Simulation summary

Within r2SCAN meta-GGA, TaFe3 (space group P4/mmm) is found to have a mass per unit volume of 11.31 g/cc, a cohesive energy of the solid of 5.37 eV/atom and a Fermi-level density of states of 0.59 per eV per atom.